DFT results

Crystal	Symmetry	System	Functional	Remark	Result
wurtzite ZnO	P63mc	Ni on Zn's site, charge +1, 3 unpaired electrons, no free-carrier scattering, 1e20 defects/cm³	HSE06 (partly with r²SCAN force constants) + T-matrix and Boltzmann transport	the same calculation in r2SCAN missed its lab check on dopants that give free carriers; leaves out scattering by the defect's spin or reorientation; the longest shear waves are probably too slow	mean phonon-defect scattering rate from the mass change alone (0.5 THz) 0.00011 ns⁻¹; mean phonon-defect scattering rate from the mass change alone (1 THz) 0.0017 ns⁻¹
C	Fd-3m, no. 227	Te on a lattice site, defect charge -1, spin moment 1 μ_B, off-site Te configuration, n_def = 1×10²⁰ cm⁻³, scattering by free carriers excluded	PBEsol (partly with r²SCAN force constants) + T-matrix and Boltzmann transport	the same calculation in r2SCAN missed its lab check on dopants that give free carriers; leaves out scattering by the defect's spin or reorientation; from a small supercell, whose images affect the defect strongly	mean phonon-defect scattering rate from the mass change alone (4 THz) 8.4 ns⁻¹; mean phonon-defect scattering rate from the mass change alone (6 THz) 210 ns⁻¹; mean phonon-defect scattering rate from the mass change alone (8 THz) 690 ns⁻¹; mean phonon-defect scattering rate from the mass change alone (12 THz) 92 ns⁻¹; mean phonon-defect scattering rate from the mass change alone (16 THz) 58 ns⁻¹; mean phonon-defect scattering rate from the mass change alone (24 THz) 80 ns⁻¹
ZnInGaO4	R3m, no. 160	Cr incorporated on the Ga sublattice, modeled as ordered, net defect charge +1 e, 2S = 2, defects at 1 × 10²⁶ m⁻³, scattering by free carriers omitted	HSE06 (partly with r²SCAN force constants) + T-matrix and Boltzmann transport	the same calculation in r2SCAN missed its lab check on dopants that give free carriers; leaves out scattering by the defect's spin or reorientation; the real, disordered material conducts heat much less well	mean phonon-defect scattering rate from the mass change alone (0.5 THz) 0.00034 ns⁻¹; mean phonon-defect scattering rate from the mass change alone (1 THz) 0.0053 ns⁻¹; mean phonon-defect scattering rate from the mass change alone (1.5 THz) 0.027 ns⁻¹; mean phonon-defect scattering rate from the mass change alone (2 THz) 0.081 ns⁻¹; mean phonon-defect scattering rate from the mass change alone (3 THz) 0.13 ns⁻¹; mean phonon-defect scattering rate from the mass change alone (4 THz) 0.83 ns⁻¹
diamond cubic Si	Fd-3m, no. 227	Tl on a lattice site, 1×10²⁰ cm⁻³ of defects in the -1 charge state, neglecting phonon-carrier scattering	HSE06 (partly with r²SCAN force constants) + T-matrix and Boltzmann transport	the same calculation in r2SCAN missed its lab check on dopants that give free carriers	mean phonon-defect scattering rate from the mass change alone (1 THz) 1.4 ns⁻¹; mean phonon-defect scattering rate from the mass change alone (1.5 THz) 14 ns⁻¹; mean phonon-defect scattering rate from the mass change alone (2 THz) 180 ns⁻¹; mean phonon-defect scattering rate from the mass change alone (3 THz) 140 ns⁻¹; mean phonon-defect scattering rate from the mass change alone (4 THz) 75 ns⁻¹; mean phonon-defect scattering rate from the mass change alone (6 THz) 74 ns⁻¹
4H-SiC	P63mc	Na on Si's site, 4H polytype, quasi-cubic (k) Si site, charge -3, no free-carrier scattering, 1e20 defects/cm³	PBEsol (partly with r²SCAN force constants) + T-matrix and Boltzmann transport	the same calculation in r2SCAN missed its lab check on dopants that give free carriers; from a small supercell, whose images affect the defect strongly	mean phonon-defect scattering rate from the mass change alone (2 THz) 0.0027 ns⁻¹; mean phonon-defect scattering rate from the mass change alone (3 THz) 0.014 ns⁻¹; mean phonon-defect scattering rate from the mass change alone (4 THz) 0.046 ns⁻¹; mean phonon-defect scattering rate from the mass change alone (6 THz) 0.28 ns⁻¹; mean phonon-defect scattering rate from the mass change alone (8 THz) 1.7 ns⁻¹; mean phonon-defect scattering rate from the mass change alone (12 THz) 7.5 ns⁻¹
wurtzite BeO	P63mc	Si on Be's site, charge +2, no free-carrier scattering, 1e20 defects/cm³	PBEsol (partly with r²SCAN force constants) + T-matrix and Boltzmann transport	the same calculation in r2SCAN missed its lab check on dopants that give free carriers; the force constants are rough	mean phonon-defect scattering rate from the mass change alone (3 THz) 0.28 ns⁻¹; mean phonon-defect scattering rate from the mass change alone (4 THz) 1.0 ns⁻¹; mean phonon-defect scattering rate from the mass change alone (6 THz) 8.9 ns⁻¹; mean phonon-defect scattering rate from the mass change alone (8 THz) 62 ns⁻¹; mean phonon-defect scattering rate from the mass change alone (12 THz) 48 ns⁻¹; mean phonon-defect scattering rate from the mass change alone (16 THz) 75 ns⁻¹
sapphire (Al2O3)	-	Sb incorporated on the Al sublattice, uncharged defects, concentration 1×10^20 cm^-3	r²SCAN + T-matrix and Boltzmann transport	this method missed its lab check	mean phonon-defect scattering rate from the mass change alone (2 THz) 1.2 ns⁻¹; mean phonon-defect scattering rate from the mass change alone (3 THz) 11 ns⁻¹; mean phonon-defect scattering rate from the mass change alone (4 THz) 100 ns⁻¹; mean phonon-defect scattering rate from the mass change alone (6 THz) 150 ns⁻¹; mean phonon-defect scattering rate from the mass change alone (8 THz) 78 ns⁻¹; mean phonon-defect scattering rate from the mass change alone (12 THz) 43 ns⁻¹
monoclinic HfO2	P21/c, no. 14	B incorporated on the Hf sublattice, defect charge -1, off-center B resembling an interstitial next to a vacancy, scattering by free carriers excluded, 1e20 defects per cm³	HSE06 (partly with r²SCAN force constants) + T-matrix and Boltzmann transport	the same calculation in r2SCAN missed its lab check on dopants that give free carriers; the host's anharmonic force constants fit less well than usual	mean phonon-defect scattering rate from the mass change alone (1.5 THz) 0.85 ns⁻¹; mean phonon-defect scattering rate from the mass change alone (2 THz) 2.5 ns⁻¹; mean phonon-defect scattering rate from the mass change alone (3 THz) 14 ns⁻¹; mean phonon-defect scattering rate from the mass change alone (4 THz) 38 ns⁻¹; mean phonon-defect scattering rate from the mass change alone (6 THz) 53 ns⁻¹; mean phonon-defect scattering rate from the mass change alone (8 THz) 17 ns⁻¹